In2Si2O7 [C2/m], -1% uniaxial strain along [001] | DFT (PBEsol) | distance from Si to its farthest first-shell neighbor: 1.644 Å | average strain perpendicular to the loading direction: 0.353 %
Ge7Si [Cm], under uniaxial strain of +2.25% in the [100] direction | DFT (r2SCAN) | distance from Si to its farthest first-shell neighbor: 2.436 Å | average strain perpendicular to the loading direction: -0.340 %
PbSiGe2 [Pmm2], -0.75% (001) biaxial strain | DFT (r2SCAN) | distance from Si to its farthest first-shell neighbor: 2.643 Å | perpendicular strain ε⊥ along the (001) normal: 0.626 %
Ag2SiSeTe2 [Cmc2_1], +1.6% (100) biaxial strain | DFT (r2SCAN) | distance from Si to its farthest first-shell neighbor: 2.484 Å | perpendicular strain ε⊥ along the (100) normal: -1.882 %
Cd2Ag4SiGeS8 [Pm], -1% (001) biaxial strain | hybrid DFT (HSE06) | distance from Si to its farthest first-shell neighbor: 2.139 Å | perpendicular strain ε⊥ along the (001) normal: 1.130 %
zirconium cobalt silicide (ZrCoSi) [Pnma], -1.2% (010) biaxial strain | DFT (r2SCAN) | distance from Si to its farthest first-shell neighbor: 2.756 Å | perpendicular strain ε⊥ along the (010) normal: 0.951 %